Relaxed structures from a DFT study of Fe on Ga's site next to Li on Ga's site in GaN (P63mc)

They can include metastable forms and reference structures, such as a clean host or a free molecule. Learned potentials proposed many of the starting structures, and made any amorphous part.

A periodic cell (FeGa148LiN150, net moment 5 μB), relaxed in DD-r2SCAN (18.4% exact exchange):
300
Lattice="15.8551 0 0 -7.9275 13.7309 0 0 0 15.4707" pbc="T T T"
Fe 0.023 1.815 0.004
Ga 12.678 1.832 0.005
Ga -1.593 4.581 0.006
Ga 1.595 4.584 0.002
Ga 7.927 4.577 -0.001
Ga 11.095 4.578 0.001
Ga -3.174 7.324 0
Ga -0.002 7.325 0
Ga 3.172 7.325 -0.001
Ga 9.512 7.325 -0.001
Ga -4.756 10.069 0.002
Ga 1.585 10.069 -0.001
Ga 4.757 10.066 -0.001
Ga 7.928 10.069 0.002
Ga -6.34 12.786 0.024
Ga -0.001 12.812 -0.001
Ga 3.171 12.813 0.001
Ga 6.346 12.797 0.004
N 6.345 1.83 1.941
N 9.506 1.832 1.943
N 12.66 1.834 1.946
N -0.151 1.926 1.86
N 3.358 1.941 1.862
N -1.604 4.596 1.946
N 1.577 4.587 1.947
N 4.755 4.58 1.943
N 7.922 4.575 1.944
N 11.092 4.578 1.945
N -3.176 7.323 1.943
N -0.004 7.326 1.945
N 3.169 7.324 1.945
N 6.338 7.319 1.943
N 9.509 7.321 1.943
N -4.748 10.054 1.942
N -1.585 10.064 1.942
N 1.584 10.068 1.944
N 4.753 10.066 1.943
N 7.916 10.057 1.942
N -6.338 12.746 1.904
N -3.169 12.804 1.938
N -0.001 12.813 1.944
N 3.169 12.814 1.946
N 6.338 12.811 1.944
Li 1.537 0.802 2.602
Ga 4.796 0.871 2.605
Ga 7.931 0.909 2.581
Ga 11.083 0.911 2.583
Ga 14.22 0.893 2.591
Ga -0.018 3.716 2.6
Ga 3.158 3.717 2.614
Ga 6.34 3.66 2.581
Ga 9.508 3.662 2.58
Ga 12.673 3.665 2.583
Ga -1.595 6.424 2.584
Ga 1.581 6.425 2.584
Ga 4.757 6.417 2.582
Ga 7.926 6.409 2.578
Ga 11.093 6.411 2.579
Ga -3.175 9.154 2.579
Ga -0.001 9.157 2.58
Ga 3.17 9.156 2.58
Ga 6.342 9.154 2.579
Ga 9.511 9.159 2.571
Ga -4.786 11.906 2.567
Ga -1.587 11.89 2.578
Ga 1.584 11.898 2.579
Ga 4.756 11.894 2.58
Ga 7.957 11.911 2.567
N 1.58 0.939 4.55
N 4.757 0.915 4.529
N 7.925 0.916 4.523
N 11.095 0.916 4.525
N 14.265 0.92 4.52
N -0.008 3.672 4.526
N 3.169 3.673 4.534
N 6.339 3.662 4.524
N 9.51 3.662 4.523
N 12.68 3.664 4.525
N -1.589 6.412 4.527
N 1.583 6.412 4.526
N 4.755 6.41 4.525
N 7.925 6.408 4.522
N 11.096 6.408 4.523
N -3.172 9.154 4.524
N -0.001 9.155 4.524
N 3.169 9.155 4.524
N 6.34 9.154 4.523
N 9.511 9.154 4.518
N -4.758 11.9 4.519
N -1.587 11.9 4.522
N 1.584 11.901 4.523
N 4.754 11.901 4.523
N 7.926 11.902 4.518
Ga 0.023 1.822 5.147
Ga 3.14 1.82 5.145
Ga -4.762 10.077 5.15
Ga 7.929 10.078 5.149
Ga -6.343 12.856 5.123
Ga 6.339 1.831 5.162
Ga 9.51 1.831 5.16
Ga 12.682 1.833 5.16
Ga -1.594 4.581 5.164
Ga 1.58 4.581 5.168
Ga 4.758 4.58 5.165
Ga 7.925 4.579 5.157
Ga 11.094 4.579 5.159
Ga -3.176 7.327 5.159
Ga -0.004 7.327 5.161
Ga 3.17 7.326 5.16
Ga 6.342 7.327 5.157
Ga 9.51 7.327 5.154
Ga -1.589 10.07 5.157
Ga 1.584 10.07 5.158
Ga 4.757 10.071 5.157
Ga -3.18 12.81 5.156
Ga -0.003 12.815 5.157
Ga 3.171 12.815 5.158
Ga 6.349 12.814 5.151
N -0.011 1.839 7.107
N 3.178 1.838 7.105
N 6.344 1.832 7.103
N 9.512 1.831 7.103
N 12.68 1.832 7.103
N -1.59 4.58 7.106
N 1.582 4.579 7.108
N 4.757 4.581 7.106
N 7.927 4.578 7.102
N 11.097 4.577 7.103
N -3.173 7.323 7.103
N -0.002 7.324 7.105
N 3.17 7.324 7.103
N 6.341 7.324 7.102
N 9.511 7.323 7.099
N -4.757 10.068 7.097
N -1.586 10.069 7.101
N 1.584 10.07 7.102
N 4.755 10.07 7.101
N 7.926 10.069 7.097
N -6.343 12.814 7.095
N -3.171 12.816 7.101
N 0 12.816 7.101
N 3.17 12.816 7.102
N 6.34 12.818 7.098
Ga 1.584 0.917 7.713
Ga 4.754 0.917 7.731
Ga 7.927 0.915 7.735
Ga 11.098 0.915 7.736
Ga 14.269 0.917 7.733
Ga -0.005 3.661 7.738
Ga 3.171 3.661 7.735
Ga 6.342 3.662 7.735
Ga 9.511 3.662 7.736
Ga 12.682 3.662 7.738
Ga -1.588 6.41 7.738
Ga 1.584 6.41 7.738
Ga 4.756 6.411 7.736
Ga 7.927 6.409 7.734
Ga 11.096 6.409 7.735
Ga -3.174 9.156 7.732
Ga -0.002 9.156 7.736
Ga 3.171 9.156 7.735
Ga 6.343 9.156 7.732
Ga 9.512 9.156 7.729
Ga -4.763 11.902 7.724
Ga -1.587 11.9 7.732
Ga 1.585 11.901 7.735
Ga 4.758 11.902 7.733
Ga 7.931 11.903 7.724
N 1.585 0.916 9.671
N 4.759 0.915 9.678
N 7.929 0.915 9.679
N 11.099 0.916 9.682
N 14.267 0.915 9.681
N -0.002 3.664 9.684
N 3.17 3.665 9.682
N 6.343 3.662 9.68
N 9.513 3.661 9.681
N 12.684 3.661 9.685
N -1.586 6.407 9.684
N 1.585 6.409 9.683
N 4.756 6.409 9.681
N 7.927 6.407 9.679
N 11.098 6.407 9.68
N -3.171 9.153 9.678
N 0 9.154 9.68
N 3.17 9.154 9.68
N 6.341 9.153 9.677
N 9.512 9.152 9.675
N -4.756 11.898 9.672
N -1.583 11.898 9.677
N 1.586 11.9 9.68
N 4.756 11.9 9.679
N 7.925 11.899 9.673
Ga 0.001 1.829 10.303
Ga 3.171 1.829 10.301
Ga 6.344 1.83 10.308
Ga 9.513 1.83 10.313
Ga 12.685 1.829 10.315
Ga -1.586 4.577 10.317
Ga 1.584 4.578 10.311
Ga 4.758 4.579 10.31
Ga 7.928 4.578 10.313
Ga 11.098 4.577 10.314
Ga -3.172 7.324 10.313
Ga -0.001 7.324 10.314
Ga 3.171 7.324 10.313
Ga 6.343 7.325 10.312
Ga 9.512 7.324 10.312
Ga -4.758 10.068 10.307
Ga -1.587 10.069 10.311
Ga 1.585 10.069 10.313
Ga 4.757 10.069 10.311
Ga 7.928 10.069 10.307
Ga -6.342 12.813 10.297
Ga -3.171 12.812 10.303
Ga 0 12.814 10.312
Ga 3.171 12.815 10.313
Ga 6.343 12.814 10.309
N -6.342 12.808 12.244
N -3.168 12.811 12.247
N 0.002 1.828 12.255
N 3.175 1.831 12.251
N 6.347 1.831 12.254
N 9.515 1.83 12.259
N 12.688 1.829 12.265
N -1.583 4.573 12.266
N 1.583 4.577 12.26
N 4.759 4.578 12.256
N 7.928 4.576 12.258
N 11.1 4.575 12.26
N -3.171 7.32 12.258
N 0 7.322 12.26
N 3.171 7.322 12.259
N 6.342 7.322 12.257
N 9.513 7.321 12.257
N -4.756 10.064 12.25
N -1.585 10.067 12.256
N 1.586 10.069 12.258
N 4.757 10.069 12.257
N 7.928 10.066 12.251
N 0.001 12.814 12.257
N 3.172 12.814 12.258
N 6.342 12.816 12.256
Ga 1.59 0.903 12.864
Ga 4.764 0.908 12.872
Ga 7.93 0.913 12.889
Ga 11.099 0.913 12.892
Ga 14.274 0.911 12.888
Ga 0.003 3.656 12.888
Ga 3.173 3.665 12.875
Ga 6.344 3.661 12.889
Ga 9.513 3.661 12.892
Ga 12.683 3.66 12.895
Ga -1.586 6.408 12.892
Ga 1.585 6.41 12.892
Ga 4.758 6.409 12.89
Ga 7.928 6.408 12.891
Ga 11.098 6.408 12.891
Ga -3.172 9.153 12.889
Ga -0.001 9.154 12.891
Ga 3.172 9.154 12.89
Ga 6.344 9.154 12.89
Ga 9.513 9.154 12.89
Ga -4.755 11.895 12.882
Ga -1.585 11.898 12.888
Ga 1.586 11.899 12.891
Ga 4.757 11.899 12.891
Ga 7.928 11.895 12.885
N 1.594 0.902 14.813
N 4.766 0.907 14.818
N 7.929 0.913 14.835
N 11.099 0.914 14.837
N 3.171 3.667 14.823
N 6.341 3.659 14.836
N 9.512 3.66 14.837
N 12.685 3.66 14.84
N -1.585 6.406 14.837
N 1.586 6.409 14.838
N 4.755 6.407 14.836
N 7.927 6.406 14.836
N 11.098 6.406 14.836
N -3.17 9.151 14.833
N 0 9.153 14.836
N 3.17 9.153 14.836
N 6.34 9.151 14.834
N 9.513 9.153 14.833
N -4.748 11.893 14.817
N -1.583 11.897 14.833
N 1.586 11.899 14.836
N 4.755 11.898 14.836
N 7.922 11.894 14.82
N 14.274 0.909 14.851
N 0.006 3.659 14.853
Ga 3.175 1.825 15.397
Ga 6.344 1.827 15.465
Ga 9.512 1.83 15.469
Ga 4.758 4.578 15.465
Ga 6.343 7.324 15.469
Ga -1.587 10.067 15.468
Ga -3.174 12.807 15.464

A periodic cell (FeGa148LiN150, charge -1, net moment 4 μB), relaxed in DD-r2SCAN (18.4% exact exchange):
300
Lattice="15.8551 0 0 -7.9275 13.7309 0 0 0 15.4707" pbc="T T T"
Ga 3.182 1.833 0.034
Ga 6.336 1.827 0.005
Ga 9.51 1.83 0.001
Ga 12.684 1.829 0.003
Ga -1.584 4.577 0.003
Ga 1.599 4.577 0.003
Ga 4.753 4.573 0.006
Ga 7.924 4.576 0.002
Ga 11.098 4.577 0.002
Ga -3.172 7.326 0.001
Ga 0.002 7.323 0.002
Ga 3.174 7.323 0
Ga 6.342 7.323 0.002
Ga 9.512 7.326 0.002
Ga -4.756 10.077 0.005
Ga -1.587 10.071 0.001
Ga 1.585 10.069 0
Ga 4.758 10.066 0
Ga 7.928 10.074 0.006
Ga -6.339 12.804 0.034
Ga -3.177 12.818 0
Ga -0.003 12.816 0.001
Ga 3.171 12.814 0.002
Ga 6.349 12.803 0.003
N 6.36 1.829 1.944
N 9.514 1.831 1.945
N 12.668 1.831 1.946
N -0.179 1.934 1.856
N 3.238 1.878 1.911
N -1.594 4.59 1.946
N 1.589 4.587 1.944
N 4.763 4.597 1.945
N 7.929 4.578 1.945
N 11.098 4.577 1.946
N -3.171 7.322 1.945
N 0.001 7.326 1.947
N 3.172 7.328 1.944
N 6.341 7.323 1.945
N 9.513 7.321 1.945
N -4.746 10.054 1.944
N -1.583 10.069 1.944
N 1.585 10.069 1.945
N 4.753 10.065 1.944
N 7.913 10.053 1.945
N -6.349 12.734 1.911
N -3.169 12.814 1.939
N 0.001 12.813 1.944
N 3.169 12.813 1.947
N 6.335 12.807 1.944
Li 1.727 0.833 2.603
Ga 4.727 0.931 2.563
Ga 7.924 0.915 2.578
Ga 11.087 0.911 2.582
Ga 14.23 0.884 2.6
Ga 3.177 3.629 2.57
Ga 0.007 3.712 2.6
Ga 6.334 3.658 2.571
Ga 9.51 3.661 2.578
Ga 12.683 3.662 2.581
Ga -1.588 6.419 2.582
Ga 1.592 6.411 2.58
Ga 4.759 6.408 2.58
Ga 7.926 6.408 2.577
Ga 11.097 6.41 2.578
Ga -3.172 9.157 2.578
Ga -0.001 9.157 2.579
Ga 3.17 9.154 2.579
Ga 6.342 9.151 2.58
Ga 9.512 9.162 2.571
Ga -4.785 11.918 2.563
Ga -1.596 11.906 2.575
Ga 1.582 11.899 2.579
Ga 4.757 11.893 2.58
Ga 7.958 11.911 2.57
N 4.757 0.917 4.519
N 7.928 0.915 4.525
N 11.095 0.915 4.526
N 14.26 0.915 4.528
N -0.004 3.67 4.528
N 3.173 3.67 4.523
N 6.342 3.663 4.52
N 9.513 3.662 4.524
N 12.682 3.662 4.525
N -1.587 6.41 4.526
N 1.584 6.411 4.525
N 4.756 6.411 4.526
N 7.927 6.408 4.523
N 11.098 6.408 4.524
N -3.171 9.153 4.525
N -0.001 9.155 4.524
N 3.169 9.155 4.525
N 6.339 9.152 4.526
N 9.512 9.153 4.52
N -4.758 11.898 4.519
N -1.586 11.9 4.522
N 1.584 11.9 4.524
N 4.753 11.899 4.525
N 7.921 11.894 4.523
N 1.57 0.924 4.581
Ga 0.024 1.817 5.146
Ga 3.138 1.817 5.126
Ga 6.331 1.828 5.148
Ga -4.76 10.08 5.148
Ga -3.182 12.822 5.143
Ga -6.347 12.851 5.126
Ga 9.509 1.831 5.157
Ga 12.682 1.831 5.161
Ga -1.587 4.578 5.161
Ga 1.593 4.573 5.155
Ga 4.752 4.573 5.151
Ga 7.924 4.576 5.153
Ga 11.096 4.578 5.157
Ga -3.173 7.327 5.157
Ga 0 7.324 5.157
Ga 3.171 7.323 5.157
Ga 6.341 7.323 5.156
Ga 9.512 7.327 5.153
Ga -1.589 10.073 5.154
Ga 1.584 10.07 5.157
Ga 4.757 10.069 5.157
Ga 7.928 10.075 5.151
Ga -0.005 12.816 5.154
Ga 3.17 12.815 5.157
Ga 6.348 12.811 5.155
N -0.016 1.84 7.111
N 3.178 1.837 7.102
N 6.345 1.832 7.098
N 9.512 1.831 7.103
N 12.679 1.832 7.105
N -1.589 4.581 7.105
N 1.583 4.579 7.103
N 4.758 4.58 7.1
N 7.928 4.577 7.1
N 11.097 4.577 7.103
N -3.172 7.323 7.103
N -0.001 7.324 7.103
N 3.17 7.324 7.103
N 6.342 7.323 7.103
N 9.513 7.322 7.1
N -4.756 10.066 7.098
N -1.586 10.069 7.101
N 1.585 10.07 7.103
N 4.755 10.069 7.103
N 7.925 10.066 7.1
N -6.345 12.806 7.102
N -3.171 12.815 7.096
N 0 12.815 7.101
N 3.169 12.816 7.103
N 6.339 12.816 7.103
Ga 1.585 0.915 7.703
Ga 4.752 0.918 7.723
Ga 7.924 0.916 7.731
Ga 11.096 0.915 7.736
Ga 14.269 0.917 7.734
Ga -0.002 3.66 7.734
Ga 3.172 3.658 7.727
Ga 6.34 3.661 7.73
Ga 9.511 3.662 7.734
Ga 12.683 3.662 7.736
Ga -1.587 6.409 7.736
Ga 1.585 6.407 7.734
Ga 4.757 6.407 7.733
Ga 7.927 6.408 7.733
Ga 11.097 6.409 7.734
Ga -3.173 9.156 7.731
Ga -0.002 9.155 7.735
Ga 3.17 9.154 7.735
Ga 6.343 9.154 7.733
Ga 9.513 9.156 7.73
Ga -4.761 11.902 7.723
Ga -1.59 11.903 7.729
Ga 1.583 11.901 7.735
Ga 4.757 11.901 7.734
Ga 7.931 11.901 7.727
N 1.585 0.915 9.665
N 4.76 0.914 9.672
N 7.929 0.915 9.678
N 11.098 0.915 9.682
N 14.266 0.914 9.682
N -0.001 3.665 9.682
N 3.171 3.665 9.676
N 6.343 3.662 9.676
N 9.513 3.662 9.681
N 12.684 3.661 9.683
N -1.586 6.408 9.682
N 1.585 6.41 9.68
N 4.757 6.409 9.679
N 7.928 6.407 9.679
N 11.098 6.407 9.681
N -3.17 9.153 9.678
N 0 9.154 9.68
N 3.17 9.154 9.681
N 6.341 9.153 9.679
N 9.513 9.152 9.676
N -4.754 11.897 9.672
N -1.584 11.899 9.675
N 1.585 11.9 9.68
N 4.754 11.899 9.68
N 7.924 11.897 9.676
Ga 0.004 1.828 10.302
Ga 3.17 1.829 10.298
Ga 6.34 1.83 10.309
Ga 9.512 1.83 10.314
Ga 12.685 1.83 10.315
Ga -1.584 4.577 10.315
Ga 1.587 4.577 10.31
Ga 4.756 4.576 10.31
Ga 7.926 4.576 10.313
Ga 11.098 4.577 10.315
Ga -3.171 7.324 10.314
Ga 0 7.323 10.314
Ga 3.171 7.323 10.313
Ga 6.342 7.323 10.313
Ga 9.512 7.324 10.313
Ga -4.757 10.071 10.309
Ga -1.587 10.07 10.312
Ga 1.585 10.069 10.314
Ga 4.757 10.069 10.313
Ga 7.928 10.069 10.31
Ga -6.341 12.817 10.298
Ga -3.172 12.816 10.305
Ga -0.002 12.816 10.312
Ga 3.171 12.815 10.314
Ga 6.343 12.814 10.31
N 3.175 1.832 12.242
N -6.341 12.811 12.242
N -3.169 12.814 12.247
N 0.003 1.829 12.251
N 6.345 1.832 12.252
N 9.514 1.83 12.258
N 12.685 1.83 12.261
N -1.585 4.576 12.261
N 1.586 4.578 12.254
N 4.759 4.578 12.253
N 7.928 4.577 12.258
N 11.1 4.576 12.26
N -3.17 7.322 12.258
N 0 7.323 12.259
N 3.171 7.323 12.257
N 6.343 7.323 12.257
N 9.514 7.322 12.258
N -4.756 10.066 12.252
N -1.585 10.069 12.256
N 1.585 10.069 12.258
N 4.757 10.069 12.257
N 7.928 10.066 12.253
N 0 12.815 12.256
N 3.171 12.815 12.259
N 6.341 12.814 12.254
Ga 1.596 0.909 12.878
Ga 4.756 0.914 12.887
Ga 7.925 0.915 12.892
Ga 11.099 0.914 12.894
Ga 14.275 0.912 12.886
Ga 0.005 3.658 12.886
Ga 3.173 3.658 12.888
Ga 6.341 3.66 12.893
Ga 9.512 3.661 12.893
Ga 12.685 3.661 12.895
Ga -1.585 6.408 12.894
Ga 1.587 6.406 12.893
Ga 4.757 6.405 12.893
Ga 7.927 6.407 12.893
Ga 11.098 6.408 12.893
Ga -3.172 9.155 12.892
Ga -0.001 9.154 12.893
Ga 3.172 9.153 12.892
Ga 6.344 9.154 12.893
Ga 9.514 9.156 12.893
Ga -4.756 11.901 12.887
Ga -1.589 11.902 12.891
Ga 1.584 11.9 12.893
Ga 4.758 11.9 12.893
Ga 7.931 11.9 12.888
N 1.6 0.906 14.811
N 4.763 0.911 14.819
N 7.929 0.915 14.834
N 11.098 0.915 14.838
N 14.266 0.907 14.836
N 0.006 3.668 14.836
N 3.172 3.667 14.821
N 6.342 3.661 14.836
N 9.514 3.661 14.838
N 12.686 3.66 14.84
N -1.585 6.408 14.838
N 1.587 6.411 14.837
N 4.758 6.408 14.835
N 7.928 6.407 14.837
N 11.099 6.407 14.838
N -3.17 9.153 14.834
N 0 9.154 14.837
N 3.17 9.154 14.836
N 6.342 9.152 14.835
N 9.514 9.154 14.836
N -4.75 11.896 14.819
N -1.584 11.899 14.833
N 1.586 11.9 14.837
N 4.754 11.897 14.837
N 7.923 11.896 14.821
Fe 0.031 1.812 15.466

A periodic cell (FeGa148LiN150, charge -2, net moment 5 μB), relaxed in DD-r2SCAN (18.4% exact exchange):
300
Lattice="15.8551 0 0 -7.9275 13.7309 0 0 0 15.4707" pbc="T T T"
Ga 9.51 1.83 -0.001
Ga -3.172 7.326 -0.001
N 6.348 1.832 1.944
N 9.512 1.832 1.946
N 12.678 1.831 1.942
N -1.589 4.582 1.942
N 1.587 4.581 1.942
N 4.76 4.581 1.943
N 7.929 4.578 1.944
N 11.097 4.577 1.943
N -3.172 7.323 1.946
N 0 7.325 1.945
N 3.172 7.325 1.946
N 6.343 7.323 1.946
N 9.513 7.321 1.944
N -4.755 10.063 1.944
N -1.585 10.069 1.945
N 1.585 10.069 1.946
N 4.755 10.067 1.946
N 7.925 10.064 1.943
N -3.169 12.814 1.943
N 0.001 12.815 1.945
N 3.169 12.815 1.945
N 6.339 12.812 1.942
N -0.01 1.836 1.964
N 3.187 1.839 1.95
N -6.341 12.797 1.95
Ga 1.587 0.914 2.535
Ga 4.755 0.918 2.57
Ga 7.926 0.916 2.576
Ga 11.099 0.916 2.574
Ga 14.272 0.917 2.567
Ga 0 3.658 2.567
Ga 3.172 3.658 2.569
Ga 6.34 3.661 2.573
Ga 9.513 3.662 2.576
Ga 12.686 3.66 2.571
Ga -1.586 6.406 2.574
Ga 1.585 6.405 2.573
Ga 4.757 6.406 2.575
Ga 7.928 6.407 2.576
Ga 11.098 6.407 2.576
Ga -3.173 9.154 2.576
Ga -0.001 9.153 2.577
Ga 3.171 9.154 2.578
Ga 6.343 9.154 2.575
Ga 9.513 9.155 2.573
Ga -4.76 11.9 2.57
Ga -1.589 11.902 2.574
Ga 1.585 11.901 2.577
Ga 4.759 11.901 2.573
Ga 7.931 11.901 2.569
N 1.588 0.914 4.504
N 4.761 0.914 4.519
N 7.928 0.915 4.522
N 11.097 0.915 4.521
N 14.264 0.913 4.519
N -0.001 3.667 4.519
N 3.172 3.665 4.519
N 6.343 3.662 4.52
N 9.513 3.662 4.523
N 12.683 3.662 4.519
N -1.586 6.409 4.521
N 1.585 6.411 4.52
N 4.757 6.409 4.522
N 7.928 6.407 4.523
N 11.098 6.407 4.523
N -3.171 9.153 4.522
N 0 9.154 4.523
N 3.17 9.154 4.524
N 6.341 9.153 4.522
N 9.513 9.152 4.52
N -4.753 11.897 4.519
N -1.584 11.899 4.52
N 1.585 11.9 4.523
N 4.754 11.898 4.52
N 7.924 11.897 4.519
Ga 0.005 1.828 5.139
Ga 3.167 1.828 5.145
Ga -6.342 12.82 5.145
Ga 6.34 1.83 5.155
Ga 9.513 1.83 5.157
Ga 12.686 1.83 5.154
Ga -1.584 4.575 5.154
Ga 1.585 4.576 5.152
Ga 4.754 4.575 5.155
Ga 7.926 4.576 5.158
Ga 11.1 4.576 5.157
Ga -3.171 7.323 5.157
Ga 0 7.322 5.156
Ga 3.17 7.322 5.156
Ga 6.341 7.323 5.157
Ga 9.513 7.324 5.158
Ga -4.758 10.071 5.155
Ga -1.587 10.07 5.156
Ga 1.585 10.069 5.157
Ga 4.757 10.07 5.156
Ga 7.928 10.072 5.155
Ga -3.173 12.816 5.153
Ga -0.002 12.816 5.156
Ga 3.172 12.816 5.156
Ga 6.343 12.816 5.152
N 0 1.831 7.084
N 3.17 1.831 7.087
N 6.342 1.832 7.097
N 9.512 1.831 7.101
N 12.682 1.832 7.096
N -1.588 4.578 7.096
N 1.585 4.579 7.092
N 4.758 4.578 7.097
N 7.927 4.577 7.102
N 11.098 4.577 7.101
N -3.172 7.323 7.101
N -0.001 7.324 7.099
N 3.171 7.324 7.1
N 6.341 7.323 7.101
N 9.512 7.323 7.102
N -4.757 10.068 7.097
N -1.586 10.069 7.1
N 1.585 10.069 7.102
N 4.756 10.069 7.1
N 7.927 10.068 7.097
N -6.343 12.816 7.087
N -3.17 12.815 7.093
N -0.001 12.815 7.1
N 3.17 12.815 7.099
N 6.34 12.814 7.092
Ga 1.584 0.916 7.744
Ga 4.75 0.916 7.736
Ga 7.924 0.917 7.738
Ga 11.101 0.916 7.737
Ga 14.275 0.916 7.733
Ga 0.002 3.656 7.733
Ga 3.168 3.656 7.735
Ga 6.338 3.66 7.739
Ga 9.513 3.661 7.738
Ga 12.687 3.66 7.738
Ga -1.586 6.405 7.737
Ga 1.585 6.403 7.737
Ga 4.755 6.405 7.738
Ga 7.927 6.408 7.738
Ga 11.098 6.408 7.738
Ga -3.174 9.156 7.738
Ga -0.002 9.153 7.737
Ga 3.172 9.153 7.737
Ga 6.344 9.156 7.738
Ga 9.512 9.158 7.739
Ga -4.761 11.905 7.736
Ga -1.59 11.903 7.738
Ga 1.585 11.902 7.737
Ga 4.76 11.902 7.737
Ga 7.931 11.905 7.735
N 1.584 0.916 9.667
N 4.758 0.912 9.665
N 7.927 0.916 9.679
N 11.096 0.915 9.678
N 14.265 0.912 9.663
N 0.001 3.667 9.663
N 3.169 3.666 9.664
N 6.34 3.661 9.68
N 9.512 3.662 9.681
N 12.684 3.661 9.678
N -1.587 6.409 9.678
N 1.585 6.411 9.677
N 4.756 6.408 9.679
N 7.927 6.408 9.681
N 11.098 6.408 9.681
N -3.172 9.154 9.679
N -0.001 9.154 9.68
N 3.17 9.154 9.68
N 6.341 9.154 9.679
N 9.512 9.156 9.68
N -4.753 11.9 9.665
N -1.584 11.899 9.679
N 1.584 11.9 9.68
N 4.753 11.899 9.677
N 7.922 11.899 9.664
Ga 6.329 1.825 10.323
Ga 9.512 1.829 10.317
Ga 12.694 1.826 10.32
Ga -1.576 4.57 10.32
Ga 1.585 4.568 10.314
Ga 4.745 4.57 10.322
Ga 7.923 4.575 10.317
Ga 11.102 4.575 10.317
Ga -3.17 7.325 10.317
Ga 0 7.32 10.316
Ga 3.17 7.321 10.316
Ga 6.34 7.324 10.317
Ga 9.512 7.328 10.317
Ga -4.759 10.083 10.323
Ga -1.589 10.072 10.316
Ga 1.585 10.07 10.315
Ga 4.758 10.071 10.316
Ga 7.928 10.082 10.322
Ga -3.18 12.821 10.317
Ga -0.004 12.817 10.316
Ga 3.173 12.817 10.316
Ga 6.349 12.82 10.314
Ga 0.006 1.827 10.357
Ga 3.161 1.826 10.358
Ga -6.343 12.826 10.358
N -0.083 1.878 12.231
N 3.245 1.875 12.231
N -6.344 12.729 12.231
N 6.361 1.827 12.261
N 9.511 1.83 12.259
N 12.659 1.828 12.257
N -1.596 4.6 12.257
N 1.587 4.587 12.251
N 4.763 4.597 12.26
N 7.928 4.578 12.26
N 11.096 4.578 12.26
N -3.171 7.325 12.259
N 0.001 7.328 12.259
N 3.17 7.328 12.259
N 6.34 7.324 12.26
N 9.512 7.322 12.26
N -4.744 10.054 12.261
N -1.582 10.069 12.26
N 1.585 10.07 12.259
N 4.751 10.068 12.259
N 7.913 10.053 12.26
N -3.166 12.812 12.256
N 0.002 12.812 12.26
N 3.167 12.812 12.259
N 6.334 12.809 12.251
Li 1.58 0.918 12.877
Ga 4.72 0.93 12.879
Ga 7.925 0.916 12.892
Ga 11.097 0.915 12.892
Ga 14.298 0.927 12.875
Ga 0.004 3.631 12.875
Ga 3.165 3.625 12.878
Ga 6.331 3.656 12.884
Ga 9.512 3.66 12.89
Ga 12.694 3.656 12.883
Ga -1.586 6.408 12.892
Ga 1.585 6.398 12.89
Ga 4.755 6.407 12.892
Ga 7.925 6.409 12.89
Ga 11.099 6.409 12.89
Ga -3.173 9.156 12.892
Ga -0.001 9.154 12.892
Ga 3.17 9.154 12.892
Ga 6.341 9.155 12.892
Ga 9.512 9.166 12.884
Ga -4.788 11.924 12.879
Ga -1.596 11.906 12.89
Ga 1.585 11.9 12.892
Ga 4.765 11.905 12.89
Ga 7.956 11.923 12.878
N 4.768 0.915 14.837
N 7.93 0.914 14.84
N 11.087 0.914 14.839
N 14.234 0.894 14.825
N 0 3.703 14.825
N 3.176 3.67 14.837
N 6.344 3.663 14.836
N 9.512 3.662 14.837
N 12.682 3.662 14.834
N -1.59 6.418 14.839
N 1.589 6.418 14.837
N 4.758 6.412 14.84
N 7.927 6.408 14.837
N 11.098 6.408 14.837
N -3.169 9.152 14.84
N 0 9.156 14.839
N 3.169 9.155 14.838
N 6.339 9.15 14.84
N 9.513 9.151 14.836
N -4.751 11.89 14.837
N -1.584 11.899 14.838
N 1.584 11.899 14.839
N 4.749 11.891 14.837
N 7.922 11.891 14.837
N 1.592 0.911 14.944
Fe 0.023 1.817 15.423
Ga 3.152 1.82 15.443
Ga -6.342 12.837 15.443
Ga 6.335 1.828 15.463
Ga 12.686 1.825 15.46
Ga -1.58 4.577 15.46
Ga 1.589 4.574 15.457
Ga 4.751 4.573 15.462
Ga 7.925 4.576 15.466
Ga 11.102 4.575 15.465
Ga 0 7.322 15.466
Ga 3.172 7.323 15.468
Ga 6.341 7.323 15.469
Ga 9.513 7.326 15.466
Ga -4.758 10.076 15.463
Ga -1.588 10.072 15.467
Ga 1.585 10.07 15.469
Ga 4.756 10.068 15.468
Ga 7.928 10.076 15.462
Ga -3.181 12.821 15.458
Ga -0.003 12.816 15.467
Ga 3.172 12.816 15.466
Ga 6.346 12.814 15.457
